Computed values

Formula & System & Method & Remark & Result \\
\hline
amorphous phase of GeSe2 & one CH4 molecule, diffusion bottleneck in a single cell, its center 1.84 Å from the closest atom of the guest-free glass, closest contact d(H–Se) = 2.52 Å & rev-vdW-DF2 on r2SCAN+rVV10 geometries & not checked against measurements; a learned potential made the glass; the gas only turns or shifts at the saddle; the barrier is only a lower bound for its path; a lower path may be missing & bottleneck energy of the easiest permeation path through the glass, relative to the permeant in vacuum 0.92 eV \\
amorphous SiO2 of ordinary density, built by bond switching & one HCl molecule, at one cell's bottleneck, in a ring of 7 Si and 7 O atoms, centred 2.13 Å from the nearest atom of the undisturbed glass, closest contact H to O 1.65 Å & r2SCAN on r2SCAN+rVV10 geometries & not checked against measurements; the glass is a bond-switching model & bottleneck energy of the easiest permeation path through the glass, relative to the permeant in vacuum 1.67 eV; migration barrier from the lowest-energy site to the highest saddle point on the most favorable path through the glass 1.88 eV \\
amorphous SnO2 & one triplet O2 molecule, at one cell's bottleneck, in a ring of 6 Sn and 6 O atoms, centred 1.28 Å from the nearest atom of the undisturbed glass, closest contact O to O 2.15 Å & r2SCAN on r2SCAN+rVV10 geometries & not checked against measurements; a learned potential made the glass; bonds of the glass change; the search can miss sites where the gas takes an electron or reacts; a lower path may be missing; the top is approximate, as no saddle converged & bottleneck energy of the easiest permeation path through the glass, relative to the permeant in vacuum 4.47 eV; migration barrier from the lowest-energy site to the highest saddle point on the most favorable path through the glass 2.44 eV \\
amorphous TiSi2O6 & one NH3 molecule & r2SCAN+rVV10 & not checked against measurements; a learned potential made the glass; in some cells one of the path's saddles is unconfirmed, so the barrier may be too low, or a lower path may be missing, or counted from a lower form of the glass & 5-cell median of the bottleneck energy on the easiest permeation path through the glass, relative to the permeant in vacuum 0.31 eV; ZPE-corrected Ea for permeation (energy maximum on the lowest-barrier route through the amorphous solid, relative to the free gaseous permeant, median of 5 cells) 0.44 eV; median diffusion activation energy ED (5 cells, maximum along the most favourable pathway through the glass, measured from the most stable site) 1.41 eV; migration energy Em including zero-point energy (highest point of the easiest path across the glass, relative to the most stable site, 5-cell median) 1.41 eV \\
amorphous phase of TiO2 & one H2O molecule, at one cell's bottleneck, in a ring of 7 Ti and 7 O atoms, centred 1.6 Å from the nearest atom of the undisturbed glass, closest contact H to O 1.48 Å & r2SCAN+rVV10 & not checked against measurements; a learned potential made the glass; bonds of the glass change; for the intact gas, which may also react with the glass; a lower path may be missing & bottleneck energy of the easiest permeation path through the glass, relative to the permeant in vacuum 1.54 eV; migration barrier from the lowest-energy site to the highest saddle point on the most favorable path through the glass 2.26 eV; ZPVE contribution to the permeation energy barrier 0.11 eV \\
amorphous phase of Sc2O3 & one H2 molecule, at one cell's bottleneck, in a ring of 3 Sc and 3 O atoms, centred 1.8 Å from the nearest atom of the undisturbed glass, closest contact H to Sc 1.94 Å & r2SCAN+rVV10 & not checked against measurements; a learned potential made the glass; for the intact gas, which may also react with the glass & bottleneck energy of the easiest permeation path through the glass, relative to the permeant in vacuum 1.91 eV; migration barrier from the lowest-energy site to the highest saddle point on the most favorable path through the glass 1.81 eV; ZPVE contribution to the permeation energy barrier 0.26 eV \\
amorphous phase of Ga2O3 & one Kr atom, at one cell's bottleneck, in a ring of 6 Ga and 6 O atoms, centred 1.16 Å from the nearest atom of the undisturbed glass, closest contact Kr to O 2.64 Å & r2SCAN+rVV10 & not checked against measurements; a learned potential made the glass; bonds of the glass change; a lower path may be missing & bottleneck energy of the easiest permeation path through the glass, relative to the permeant in vacuum 5.56 eV; migration barrier from the lowest-energy site to the highest saddle point on the most favorable path through the glass 5.09 eV; ZPVE contribution to the permeation energy barrier 0.02 eV \\
a-SiOₓ (x = 1.75, Si40O70 model) & one N2 molecule, at one cell's bottleneck, in a ring of 7 Si and 7 O atoms, centred 1.96 Å from the nearest atom of the undisturbed glass, closest contact N to O 2.54 Å & r2SCAN on r2SCAN+rVV10 geometries & not checked against measurements; the glass is a bond-switching model & bottleneck energy of the easiest permeation path through the glass, relative to the permeant in vacuum 1.26 eV; migration barrier from the lowest-energy site to the highest saddle point on the most favorable path through the glass 1.36 eV \\